DFT results

crystal; symmetry; system; observed; method; remark; result
tetragonal Ba2SbZnN; P4/mmm, no. 123; -; -; DFT-HSE06; -; E_form -0.3 eV per atom
HfCuNiAl; P63mc; -; -; DFT-r2SCAN; -; "density ρ 9.333 g/cc; mean nearest-neighbour (NN) spacing 2.512 Å; cell length a 4.123 Å; lattice constant c 7.921 Å; mean distance between the copper site and the 11 closest atoms 2.649 Å"
tetragonal LiNaRb2Br4; P4mm, no. 99; -; -; BEEF-vdW; -; average electron effective mass 0.41 m_e
tetragonal Pb3S2Se; I4/mmm, no. 139; at 4 GPa; -; DFT-r2SCAN; -; softest optical mode frequency at q = 0 (negative if unstable) 33.61 1/cm
rhombohedral In3GaAsBi3; R3m, no. 160; -; -; DFT-r2SCAN; "metallic, and in good metals electrons carry most of the heat; the lattice part leaves out scattering by electrons, so may be too high"; "softest optical mode frequency at q = 0 (negative if unstable) 22.32 1/cm; average lattice thermal conductivity at 300 K 4.156 W/m·K; κ_L (⊥ c, 300 K) 4.659 W/m·K; orientation-averaged phonon thermal conductivity at 300 K for isotopically pure material 4.162 W/m·K"
BaAuIn2Si; I4mm; -; -; MS-PBEl; -; E_form -0.5 eV per atom
orthorhombic Zn6STe5; C222, no. 21; -; -; Stillinger-Weber (force field); -; bulk modulus 67 GPa
tetragonal SnZnAg2S4; I-42m, no. 121; +1% biaxial strain in the (001) plane; -; DFT-r2SCAN; -; "total energy per atom referenced to zero strain 0.832 meV atom⁻¹; ⟨σ_∥⟩ (tension positive) 0.577 GPa"
tetragonal CsF2; I4/mmm, no. 139; -; -; DFT-r2SCAN; -; average volume per atom 21 Å^3/atom
Ti6Zn4AlCd; C2/m; -; -; DFT-HSE06; doubtful; energy of mixing ΔE_mix (reference states: Ti3Zn2Cd and Ti3Zn2Al, both in space group Cmmm) -37.40 meV atom⁻¹
Sc2In2Y3N7; R3m; -; -; DFT-PBEsol; -; "elastic stiffness c13 96.18 GPa; elastic stiffness c33 340.9 GPa; elastic stiffness c44 91.83 GPa; Voigt-Reuss-Hill Poisson ratio ν_VRH 0.255; polycrystalline longitudinal sound velocity 7.179 km s⁻¹; transverse wave speed c_T in a polycrystalline solid 4.116 km s⁻¹"
Rh7Al; Fm-3m; -; -; DFT (LDA); -; calculated band gap E_g 0.0 eV
CsK4H5; C2/m; -1.5% biaxial strain in the (001) plane, other dimensions held; -; DFT-PBEsol; without LO-TO splitting; highest-frequency Γ mode without LO–TO splitting 766 1/cm
tetragonal Ga2VF4; I4/mmm, no. 139; -; -; MACE-MPA-0 (machine-learned potential); -; "polycrystalline shear modulus in the Voigt-Reuss-Hill approximation 25.37 GPa; VRH Young's modulus 64.53 GPa; elastic stiffness c11 143.9 GPa; elastic stiffness c12 38.32 GPa; elastic stiffness c13 8.94 GPa; elastic stiffness c33 65.52 GPa"
TiRhSi; P63/mmc; -; -; DFT-HSE06; without LO-TO splitting; highest-frequency Γ mode without LO–TO splitting 351 1/cm
tetragonal BiZrY; I4/mmm, no. 139; -; -; DFT-HSE06; -; softest optical mode frequency at q = 0 (negative if unstable) 67.33 1/cm
tetragonal CdPb6Se7; I4/mmm, no. 139; -1% biaxial strain in the (110) plane; -; GW (G₀W₀@r²SCAN); -; calculated lowest direct bandgap 0.877 eV
monoclinic Sb3GaSe3STe2; Cm, no. 8; -; -; rVV10; -; average electron effective mass 0.18 m_e
tetragonal GaSrBS4; P4/nbm, no. 125; -; -; DFT-HSE06; -; average volume per atom 23 Å^3/atom
YMn2Ga2C; P4/mmm; -2% uniaxial strain along [100]; -; DFT-HSE06; -; "D(E) averaged from about 0.2 eV below to about 0.2 eV above E_F 0.298 states/eV per atom; degree of spin polarisation around E_F -1.88 %; max. atomic spin moment m_s 3.266 μ_B; total energy per atom referenced to zero strain 3.488 meV atom⁻¹; applied uniaxial stress (σ > 0 for tension) -3.901 GPa"
cubic AlNiFeTi; F-43m, no. 216; +4.5% biaxial strain in the (001) plane, other dimensions held; -; PBEsol+SOC; -; "D(E) averaged from about 0.2 eV below to about 0.2 eV above E_F 0.681 states/eV per atom; max. atomic spin moment m_s 0.791 μ_B; maximum absolute local orbital moment 0.020 μ_B"
trigonal ZnMgS2; P3m1, no. 156; at 2 GPa; -; DFT-PBEsol; -; "softest optical mode frequency at q = 0 (negative if unstable) 67.01 1/cm; average lattice thermal conductivity at 300 K 14.63 W/m·K; κ_L (⊥ c, 300 K) 15.85 W/m·K; lattice thermal conductivity in the c direction at 300 K 12.21 W/m·K; orientation-averaged phonon thermal conductivity at 300 K for isotopically pure material 15.27 W/m·K"
rhombohedral C3GeSi10; R3m, no. 160; -; -; DFT-r2SCAN; -; E_form 0.4 eV per atom
trigonal Ga2ZnCu2Mg; P-3m1, no. 164; -; -; BEEF-vdW; -; E_form -0.1 eV per atom
CaMg2Bi2; P-3m1; +1.5% biaxial strain in the (0001) plane; -; SCAN0; -; calculated band gap E_g 1.5 eV
orthorhombic CaBa3Se4; Cmmm, no. 65; -; -; SCAN+rVV10; -; hole eff. mass (directional harmonic avg.) 0.488 m_e
orthorhombic ZnNiPdCa2; Imm2, no. 44; -1.5% biaxial strain in the (001) plane; -; HSE12s; -; "D(E) averaged from about 0.2 eV below to about 0.2 eV above E_F 0.337 states/eV per atom; total energy per atom referenced to zero strain 2.682 meV atom⁻¹; ⟨σ_∥⟩ (tension positive) -1.435 GPa"
rhombohedral Zn2SeTe; R3m, no. 160; -; ZnSe0.5Te0.5 (alloy, F-43m): band gap 2.12 eV; DFT-r2SCAN; -; calculated band gap E_g 1.0 eV
monoclinic Al3GaPAs3; Cm, no. 8; -; -; DFT-HSE06; -; calculated lowest direct bandgap 2.399 eV
tetragonal AgSc3Mg2; P4/mmm, no. 123; -; -; PET-OMat-S (machine-learned potential); -; "polycrystalline shear modulus in the Voigt-Reuss-Hill approximation 24.66 GPa; VRH Young's modulus 64.23 GPa; elastic stiffness c11 72.09 GPa; elastic stiffness c12 50.10 GPa; elastic stiffness c13 46.50 GPa; elastic stiffness c33 60.38 GPa"
tetragonal Cu8Ag; I4/mmm, no. 139; +0.8% biaxial strain in the (001) plane; -; PET-OMAD-S (machine-learned potential); -; softest optical mode frequency at q = 0 (negative if unstable) 62.20 1/cm
cubic AgPtMg2; Fm-3m, no. 225; -; -; DFT-r2SCAN; -; "cell length a 6.424 Å; density ρ 8.806 g/cc; mean nearest-neighbour (NN) spacing 2.782 Å"